Simulation summary

## InCrF6 (C2/m, No. 12)
r²SCAN+U+rVV10 results
magnetisation: 0.35 T

## Ba3Mn2WO9 (P-3m1)
r²SCAN+U results
magnetic moment: 0.53 μB/atom